DFT results

Q: What does GGA-PBE give for a 2D sheet of NbMoO4?
A: The work function is 7.26 eV.

Task: estimate the DFT-LDA result for the (11-20) surface of Al5P3As2 in R3m (4.0 Å film).
Answer: electron affinity 3.81 eV

Q: What does GGA-PBE give for the (100) surface plane of ordered Mg0.2Hg0.8Te in I-4m2 (4.6 Å thick film)?
A: The electron affinity is 3.44 eV.

Q: What does SevenNet-l3i5 (machine-learned potential) give for neutral H in an interstitial position (H_{i}) in cubic SrF2 (F-rich limit, 24-atom supercell)?
A: The E_form is 2.39 eV.